r2SCAN gives Sc$_{2}$In$_{2}$AlN$_{5}$ (C2/m, No. 12) a volume of 11.4 Å³/atom. PBEsol predicts that Ta$_{2}$P$_{3}$ (Pnma, No. 62) has a crystal density of 9.741 g/cm³, a mean NN distance of 2.512 angstrom, a cell length a of 9.567 angstrom, a b-axis length of 3.335 angstrom, a lattice parameter c of 9.721 angstrom and an average distance from the P site to the atoms in its nearest-neighbour shell of 2.547 angstrom. RPBE predicts that HfNbTa$_{2}$Si$_{2}$ (Amm2, No. 38) (at a pressure of 6 GPa) has a density of electronic states g(E) within roughly 0.2 eV on either side of the Fermi level of 0.677 states/eV per atom. PBE predicts that Sc3AlN4 (R-3m) (-1.5% uniaxial strain along [11-20]) has an E$_{strained}$ − E$_{unstrained}$ of 2.868 meV/atom and a uniaxial stress σ (positive in tension) of -5.599 GPa.